Simulation summary

Au-In-Ga compound Au₅InGa in No. 123 by r²SCAN → gallium 4s occupation number per atom 1.3, barycentre of the filled part of the Ga 4s band referenced to the Fermi energy -7.30 eV, gallium 4p occupation number per atom 2.5, barycentre of the filled part of the Ga 4p band referenced to the Fermi energy -4.27 eV
barium strontium antimonide BaSr₃Sb₃ in No. 198 by r²SCAN+rVV10 → barium 5p occupation number per atom 6.0, barycentre of the filled part of the Ba 5p band referenced to the Fermi energy -13.03 eV, antimony 5s occupation number per atom 1.8, barycentre of the filled part of the Sb 5s band referenced to the Fermi energy -7.87 eV, antimony 5p occupation number per atom 4.8, barycentre of the filled part of the Sb 5p band referenced to the Fermi energy -0.96 eV
Sc₅Sb₂P in No. 62 by r²SCAN → phosphorus 3p occupation number per atom 4.1, barycentre of the filled part of the P 3p band referenced to the Fermi energy -3.65 eV
C₁₀H₁₄CdN₄O₄ in No. 2 by r²SCAN+rVV10 → cadmium 4d occupation number per atom 10, Cd 4d-band center vs. VBM (occupied states) -5.94 eV, carbon 2p occupation number per atom 2.7, C 2p-band center vs. VBM (occupied states) -4.35 eV, oxygen 2p occupation number per atom 4.8, O 2p-band center vs. VBM (occupied states) -2.76 eV
Ca-Ag-Ga-Sn compound Ca₂AgGa₆Sn in No. 115 by r²SCAN → tin 5s occupation number per atom 1.3, barycentre of the filled part of the Sn 5s band referenced to the Fermi energy -8.22 eV, tin 5p occupation number per atom 2.8, barycentre of the filled part of the Sn 5p band referenced to the Fermi energy -3.92 eV
Rb₂Sr₂TeO₆ in No. 12 by r²SCAN → rubidium 4p occupation number per atom 6.0, Rb 4p-band center vs. VBM (occupied states) -10.04 eV, tellurium 5s occupation number per atom 0.7, Te 5s-band center vs. VBM (occupied states) -8.44 eV, tellurium 5p occupation number per atom 1.3, Te 5p-band center vs. VBM (occupied states) -4.42 eV
C₁₅H₈F₅NO₃ in No. 4 by r²SCAN+rVV10 → nitrogen 2p occupation number per atom 3.2, N 2p-band center vs. VBM (occupied states) -3.49 eV, fluorine 2p occupation number per atom 5.2, F 2p-band center vs. VBM (occupied states) -6.16 eV
KTlMoCl6 in P-31c by r²SCAN+U+rVV10 → chlorine 3p occupation number per atom 5.4, Cl 3p-band center vs. VBM (occupied states) -2.13 eV